DFT results

crystal  space group  case  experimental value  functional  remark  result
orthorhombic ordered Sc$_{0.5}$Al$_{0.5}$N  #33  -2.25% (100) biaxial strain  -  optB88-vdW  -  mean electron mass 1.00 m_e
orthorhombic Ta$_3$WVC$_5$  #44  -  -  PET-MAD-S 1.6 (machine-learned potential)  -  energy of formation -0.51 eV/atom
tetragonal CaCuO$_2$  #123  -  -  PBE  -  density of states within about 0.2 eV of the Fermi level 0.184 states/eV per atom; mean Fermi velocity 6.495 10⁵ m/s; shear modulus (Hill average) 62.13 GPa; Young's modulus (Hill average) 159.0 GPa; elastic constant C11 287.4 GPa; elastic constant C12 146.7 GPa
monoclinic AlB$_5$N$_6$  #8  -1.2% (100) biaxial strain  -  LDA  -  calculated smallest direct gap 5.504 eV
tetragonal ordered Sc$_{0.8}$In$_{0.2}$N  #139  -  -  PET-OMat-S+D3(BJ) (machine-learned potential)  -  lowest optical phonon at the zone centre (negative if imaginary) 109.6 cm⁻¹
Hf2TiSe3Te3  -  sheet, +1.5% biaxial strain in its plane  -  PBEsol  doubtful  density of states within about 0.2 eV of the Fermi level 0.234 states/eV per atom
cubic perovskite SrHfO$_3$  -  -  band gap = 6.1 eV (cubic perovskite)  HSEsol  -  calculated band gap 5.21 eV
YB6  Pm-3m  -  -  PBE  -  volume 9.8 Å³/atom
monoclinic SbTaBr$_8$  #10  -  -  PBE+D3(BJ)  -  energy of formation -0.93 eV/atom
trigonal ordered W$_{0.5}$Mo$_{0.5}$Se$_{1.25}$Te$_{0.75}$  #156  -  -  HSE06@PBE  doubtful: the k-points may have missed a band edge, or a crossing of bands  calculated band gap 0.73 eV
argutite (GeO$_2$)  -  -1% (001) biaxial strain  unstrained GeO2 (tetragonal, P42/mnm): a = 4.4, c = 2.9 Å; unstrained GeO2 (α, tetragonal, P42/mnm): density = 6.239 g/cm³ (293 K)  PBE  -  lattice constant a 4.441 Å; lattice constant c 2.926 Å; density 6.020 g/cm³; mean distance to the nearest neighbour 1.903 Å; shortest distance from O to its first shell of neighbours 1.903 Å; longest distance from O to its first shell of neighbours 1.923 Å
orthorhombic ordered TiTa$_{0.5}$Nb$_{0.5}$B$_4$  #47  -1.5% (100) biaxial strain  -  PBEsol  -  density of states within about 0.4 eV of the Fermi level 0.238 states/eV per atom; energy relative to the unstrained cell 8.667 meV/atom; mean in-plane stress, positive in tension -10.72 GPa
monoclinic Pt$_2$Co$_2$SiTi$_3$  #6  -  -  PET-OMat-S (machine-learned potential)  without LO-TO splitting  top optical phonon 372 cm-1
rhombohedral Sb  #166  at p = 6 GPa  -  PBEsol  doubtful: the k-mesh, or the interpolation on it, may be too coarse  density of states within about 0.2 eV of the Fermi level 0.382 states/eV per atom; mean Fermi velocity 9.572 10⁵ m/s
Ca3MnSi2O8  C2/c  -  -  PBE+U  -  net moment 0.36 μB/atom
rhombohedral Cs$_3$LuH$_3$Br$_3$  #160  at p = 1 GPa  -  PET-OMat-S (machine-learned potential)  -  volume 31.6 Å³/atom
tetragonal KCuVN$_2$  #115  -1% (001) biaxial strain  -  PBEsol  doubtful  net moment 0.14 μB/atom
trigonal Re4S3Se2Te3  P3m1  -  -  rSCAN  doubtful: it includes the strain energy of another functional's geometry  energy of formation -0.06 eV/atom
trigonal ordered Sn$_{0.5}$Ge$_{0.25}$Si$_{0.25}$  #156  -  -  PBE  -  lowest optical phonon at the zone centre (negative if imaginary) 36.89 cm⁻¹
orthorhombic ordered Mg$_{0.25}$Cd$_{0.375}$Hg$_{0.375}$Te  #16  -  -  vdW-DF-cx  -  calculated smallest direct gap 0.577 eV
HgNbSeS2  -  sheet  -  LAK  -  electron affinity 4.50 eV
monoclinic La$_3$Al$_3$N$_2$O$_6$  #8  -  -  PBEsol+D3  doubtful: it includes the strain energy of another functional's geometry  energy of formation -2.77 eV/atom
wurtzite AlAs  -  -  AlAs (zincblende, F-43m): bulk modulus = 77 GPa  PBEsol  -  bulk modulus 72 GPa
hexagonal MoVS$_4$  #187  at p = 2 GPa  -  rev-vdW-DF2  -  net moment 0.11 μB/atom